Simulation summary

r2SCAN+rVV10 gives the etch step *NH2 + *NH → *N + NH3(g) (NH3 forming from NH2 and a neighbouring NH; once the site has reacted with 3 HF) on bare ZrN(100) (1.36 nm² cell) (remark: its electronic state is in doubt; the saddle covers only a later part of the step) a r(N-H) at the TS, bond formed of 1.43 Å, a N-H separation at the saddle point (bond broken in the reaction) of 1.22 Å, a N-Zr distance at the transition state, a bond that the reaction breaks, shorter of two of 2.21 Å, a N-Zr interatomic distance at the saddle point, longer of two bonds the reaction breaks of 3.28 Å and a lower bound on the imaginary frequency of the transition state of 1107 cm⁻¹.

HSE06 ΔSCF on r2SCAN+rVV10 geometries predicts that an N atom (bonded to H and 2 C, and to Hf of the surface) of intact adsorbed HNMe2 on bare monoclinic-phase HfO$_{2}$ ($\bar{1}$11) substrate (coverage = 0.76/nm2) (remark: not checked against measurements) has a N 1s core-electron binding-energy shift relative to N with H and 2 C neighbours in gas-phase HNMe2 of 0.46 eV.

HISS gives V_O near the a-ZrO$_{2}$/a-Al$_{2}$O$_{3}$ interface (3.2 Å deep in the a-ZrO$_{2}$ layer measured from interface 1, bonded to 3 Zr) (remark: one site in one model; a lower structure may be missing; the same calculation in HSE06 missed its lab check) an effective electron correlation energy, U_eff, of the defect in charge state +1 of -0.07 eV.

HSE06 ΔSCF on r2SCAN+rVV10 geometries predicts that a Ta atom (in C8H24N4Ta; bonded to 4 N, and to 2 O of the surface) of the adsorbed product of the step O-H* + Ta(NMe2)5 → O-Ta(NMe2)4* + HNMe2 on hydroxylated m-ZrO$_{2}$(001) at a bridging OH coverage of 7.5 nm⁻² (coverage = 0.93/nm2) (remark: its lab check passed, but had no case like this; its calibration, in a metal, may not carry over; the product may have lower forms; less sure for a transition metal in a compound) has a Ta 4f7/2 BE (vs. E$_{vac}$ of the adsorbate-free surface, one-point calibration to experiment) of 30.13 eV.

r2SCAN+rVV10 gives ZrCl$_{4}$ adsorbed on a clean 4H-SiC (11$\bar{2}$0) slab (adsorbed as the whole molecule, 0.93 per square nanometre) a d$_{min}$(Cl_ads-Si_surf) of 2.21 Å, a d$_{min}$(Zr_ads-C_surf) of 2.18 Å and a largest change in Zr-Cl bond length on adsorption of 0.294 Å.

r2SCAN+rVV10 gives the band of the symmetric stretch of H bonded to B and Ru (the lower in wavenumber of 2 such; one mode per cell) at the reacting site after the step BH3 → BH2* + H* on pristine Ru(0001) (1.0 nm² per periodic cell) (remark: such values missed their lab check in r2SCAN+rVV10; the product may have lower forms) a band position (harmonic approximation) of 1837 cm⁻¹ and a harmonic wavenumber after deuteration (H → D) of 1326 cm⁻¹.

PBEsol predicts that a single Mn adatom at a close-packed step of Pt(100) (remark: the same calculation in r2SCAN+rVV10 missed its lab check on metal adatoms) has an E$_{ads}$ at the step foot (vs. free atom, negative = bound) of -5.345 eV.

r2SCAN-D4/SMD//B3LYP-D4 gives the splitting of the Hf–N bond of HfF$_{3}$-NHHf(OH)$_{3}$ (a molecular model of the oxidised surface of hafnium nitride) on reaction with HCl in water (explicit solvation by 3 extra waters, 1 molar etchant in preassociated form, bond from metal to entering group formed first) (remark: this method missed its lab check; includes the metal's uptake of water; the metal may hold too few waters; forms with a further bridge, which can be much lower, were left out) a relative Gibbs energy of the pre-reactive complex (25 °C, separated reactants as zero) of -186.5 kJ mol⁻¹, a G$_{rel}$ of the 1st TS (forming Hf–Cl bond, 25 °C, zero at separated reactants) of -154.3 kJ mol⁻¹, a relative Gibbs energy ΔG of the intermediate (bond uncleaved, incoming non-water group bound to the metal, 25 °C, separated reactants as zero) of -206.9 kJ mol⁻¹, a G$_{rel}$(TS2) at 25 °C (Hf–N bond rupture, isolated reactants = 0) of -145.1 kJ mol⁻¹ and a free energy of the product complex with respect to the isolated reactants at 25 °C of -255.0 kJ mol⁻¹.

HSE06-D3(BJ)//r2SCAN+rVV10 predicts that the etch step F2(g) → F (on the site's neighbour Si) + F (on the site's own Si), with the surface's Si-Si parted (the first reaction of F2 near the Si-Si back bond of (*Si)(*SiF)2SiF) on F-covered Si(110) with one adatom bound to each topmost Si (A$_{cell}$ = 1.25 nm²) (remark: not checked against measurements) has a reactant adsorption energy (negative if bound) of -0.04 eV and an E$_{rxn}$ (product minus isolated reactants) of -6.66 eV.

RPBE//rev-vdW-DF2 gives SiI + H → HI + Si, all adsorbed, on Si-terminated HfSi(210) (axes b < c < a) (remark: not checked against measurements) a reaction energy with each species adsorbed separately of 0.83 eV.

r2SCAN+rVV10 on rev-vdW-DF2 geometries predicts that an ordered monolayer of the carboxylic acid C11H5F17O2 (R-COOH → RCOO* + ½ H2, R = 1H,1H,2H,2H-perfluorodecyl) on bare Ag(111) (3.47 molecules per nm², 1 per cell) (remark: this kind of calculation missed its lab check; such changes were mostly too negative) has a work function shift ΔΦ on coating of 1.56 eV.

HSE06-D3(BJ) on r2SCAN+rVV10 geometries gives a bilayer of HfSSe (S-Hf-Se from the bottom) on HfSSe (Se-Hf-S from the bottom) sliding from AcB CaB to AcB AbC stacking (sites lettered from the bottom, anions in capitals) (remark: not checked against measurements) a change in the electrostatic potential step (top vacuum minus bottom vacuum) of 13.3 mV and a switchable 2D polarization (half the absolute change in out-of-plane dipole moment per unit area) of 0.059 pC/m.

LAK on r2SCAN geometries predicts that the metal with the most spin at an O vacancy holding one H (charge 0; with one electron trapped on metals) in amorphous Ga-Zn oxide (Ga:Zn = 5:1) (remark: not checked against measurements; a learned potential made the glass; the isotropic part lacks core polarization; such forms are almost never the stable ones; some sites may ionize in a larger cell; some sites aren't minima in HSE06) has a ⟨A$_{iso}$(⁶⁹Ga)⟩ over 32 sites where that is Ga of 2401 MHz, an isotropic ⁶⁹Ga hyperfine coupling, lowest of 32 sites where that is Ga of 958 MHz, a most positive signed A$_{iso}$ of ⁶⁹Ga among 32 sites where that is Ga of 5034 MHz, a 1σ of the ⁶⁹Ga Fermi-contact hyperfine coupling across 32 sites where that is Ga of 1171 MHz, an isotropic ⁶⁹Ga hyperfine coupling (mean over the 22 sites where it's bonded to 3 O) of 2441 MHz and an isotropic ⁶⁹Ga hyperfine coupling (mean over the 6 sites where it's bonded to 3 O and 1 H) of 2184 MHz.

r2SCAN+rVV10 predicts that the In monomer at an A step (square microfacet) on Au(111) has a closest Au contact distance at the base of the step of 2.83 Å, an AIM atomic charge at the step's foot of 0.65 e and a magnitude of the Hirshfeld spin moment at the step's foot of 0.00 μB.

HISS gives O interstitial near the amorphous HfO$_{2}$/amorphous InGaZn$_{4}$O$_{7}$ interface (0.3 Å into the amorphous HfO2 from interface 2, bonded to 1 O at charge +2, bonded to 1 Hf + 1 In + 1 Zn at charge -2, Fermi level at the VBM of amorphous InGaZn4O7, against O2 molecules) (remark: one site in one model; includes a wider rearrangement of the stack; not converged with the cell's size; its depth differs with its charge; not checked against measurements) a formation energy for a defect charge of +2 of -2.37 eV.

RPBE//rev-vdW-DF2 predicts that adsorbed SiH$_{3}$CH$_{3}$ on Me-amd-precovered (3.2 nm⁻²) Co/Si-terminated CoSi(100) (1.56 nm² cell, Me-amd: N,N'-dimethylacetamidinate) (remark: the same calculation in rev-vdW-DF2 missed its lab check on clean surfaces; it may split as it lands; the layer has a lower arrangement that the search missed; the clean surface's cell may differ in width) has an adsorption energy difference from the bare surface (positive if weaker) of 1.34 eV.

ωB97M-V//r2SCAN+rVV10 gives the ligand transfer O* + BF3 → O-BF2* + F*, which hands F to a top Al atom (originally bonded to 3 O) on Al$_{2}$O$_{3}$(0001) (α phase, bare surface) (1.37 nm² slab cell) (remark: not checked against measurements) an activation barrier relative to the adsorbed state of 0.05 eV, a transition-state energy relative to the separated reactants of -1.69 eV and a largest cumulative energy rise between any state and a later one on the reaction pathway of 0.05 eV.

LAK on r2SCAN geometries predicts that an O atom (bonded to 2 In, 1 Ga and 1 Zn; 3.32 Å from the defect) at interstitial H (charge +1; as a hydroxyl; nearest metals In at 2.7 Å, In at 2.8 Å, Zn at 2.8 Å, Zn at 2.8 Å and Ga at 3.1 Å) in amorphous In-Ga-Zn oxide (In:Ga:Zn = 2:1:3) (remark: such values missed their lab check; a learned potential made the glass; includes a lasting rearrangement of the glass) has a ¹⁷O NMR quadrupolar coupling parameter C_Q of -2.00 MHz.

r2SCAN gives the recoil ejection of MoF from the surface of clean Mo(100) surface after addition of 7.6 F/nm² (MoF incl. shared ligands, outward surface-normal kick, 9 Mo-Mo, 1 Mo-F, 1 F-Mo surface bonds, Mo 1.52 Å below the top atom, 0.79 nm² cell, 0 K) a mean Bader charge on the bonded F neighbors before the kick of -0.67 e and a mean Bader charge on the bonded Mo neighbors before the kick of 0.21 e.

rev-vdW-DF2 with HSE06 band edges gives the point defect C$_\text{Hf}$ in 1T-HfS$_{2}$ (#164) (μ$_{i}$ = μ$_{i}$(pure element) for every species) (remark: not checked against measurements) a defect formation enthalpy with the Fermi energy at midgap of 7.86 eV and a favoured charge state with the Fermi energy at the middle of the band gap of 0.00 e.

r2SCAN predicts that a Zn atom (bonded to 4 O; 2.97 Å from the defect) at interstitial H (charge -1; as a hydroxyl; nearest metals Ga at 2.3 Å, Ga at 2.5 Å, Ga at 2.5 Å, Zn at 3.0 Å and Zn at 3.5 Å) in amorphous Ga-Zn oxide (Ga:Zn = 1:2) (remark: such values missed their lab check; a learned potential made the glass; metals trap two of the electrons, and in HSE06 such forms are almost never as stable as charge +1) has a QCC C_Q for Zn-67 of -13.8 MHz and an electric-field-gradient (EFG) asymmetry η of 0.64.

rev-vdW-DF2 gives the S adatom on Nb(110) (1.6 S/nm², most stable site) (remark: this method missed its lab check on pure metals) an adsorption energy of S relative to H$_{2}$S(g) − H$_{2}$(g) (negative = exothermic) of -3.36 eV.

r2SCAN molecular dynamics predicts that the recoil ejection of Cu from the surface of clean Cu(110) surface after addition of 11.2 Cl/nm² (kick along the outward normal to Cu, 3 Cu-Cu and 3 Cu-Cl bonds to the surface, 0.84 Å below the highest atom, 0.72 nm² cell at 0 K, one trajectory at 4.862 eV recoil) has an outgoing polar angle θ$_{out}$ of CuCl at the point of escape of 29 degrees, a parallel kinetic energy E$_{∥}$ of CuCl on clearing the surface of 0.06 eV, a rovibrational kinetic energy of CuCl as it clears the surface of 0.18 eV, a substrate kinetic energy as CuCl escapes from the surface of 1.02 eV and a maximum atomic displacement in the slab as the CuCl clears the surface of 1.83 Å.

HSE06 predicts that interstitial In near the interface of amorphous SiO2 on amorphous InGaZnO4 (model 2) (2.3 Å into the amorphous InGaZnO4 from interface 1, bonded to 4 O at charge +3) (remark: one site in one model; shallow levels aren't counted; includes a wider rearrangement of the stack; the defect moves or rebonds away from this site) has a stable charge state across the a-InGaZnO$_{4}$ band gap of 3 e.